{"formula": "wurtzite GaN", "sg": "P6_3mc, No. 186", "case": "gallium-site manganese paired with a nitrogen self-interstitial, charge -1, spin 2, about Cs symmetry, nucleus: Ga with 4 N at 1.89 to 1.96 Å, 3.21 Å from the atom with the most spin, mean of 2 alike", "xc": "HSE", "remark": "the isotropic part lacks core polarization", "gallium-69 contact hyperfine constant [MHz]": 8.57, "axial hyperfine coupling constant b of ⁶⁹Ga (with A∥ = a + 2b) [MHz]": 0.49}
{"formula": "3C-GaP", "case": "gallium-site technetium, charge -1, spin 1/2, about C3v symmetry, nucleus: Ga with 4 P at 2.34 to 2.36 Å, 3.79 Å from the atom with the most spin, mean of 3 alike", "xc": "DD-PBE0 on HSE06 geometries", "remark": "rough, as it's sensitive to the k-mesh; the isotropic part lacks core polarization", "gallium-69 contact hyperfine constant [MHz]": -19.9, "axial hyperfine coupling constant b of ⁶⁹Ga (with A∥ = a + 2b) [MHz]": -1.37}
{"formula": "beta-Ga2O3", "sg": "C2/m, No. 12", "case": "oxygen-site sulfur, charge +3, spin 1/2, on the O site with 3 Ga at a mean 1.91 Å, about C1 symmetry, nucleus: Ga with 3 O at 1.78 to 1.81 Å and 1 S at 2.36 Å, 2.36 Å from the atom with the most spin", "xc": "r²SCAN on HSE06 geometries", "remark": "this charge is never the stable one; the isotropic part lacks core polarization; in a test radical the isotropic part was over 25% off the all-electron value", "gallium-69 contact hyperfine constant [MHz]": -28.9, "axial hyperfine coupling constant b of ⁶⁹Ga (with A∥ = a + 2b) [MHz]": -1.17}
{"formula": "zinc-blende GaAs", "sg": "F-43m", "case": "B on Ga's site next to Ga on As's site, charge -1, spin 1/2, about Cs symmetry, nucleus: Ga with 1 Ga at 2.43 Å and 3 As at 2.48 to 2.50 Å, 2.43 Å from the atom with the most spin", "xc": "r²SCAN on HSE06 geometries", "remark": "rough, as it's sensitive to the k-mesh; the isotropic part lacks core polarization; in a test radical the isotropic part was over 25% off the all-electron value", "gallium-69 contact hyperfine constant [MHz]": -40.7, "axial hyperfine coupling constant b of ⁶⁹Ga (with A∥ = a + 2b) [MHz]": 0.25}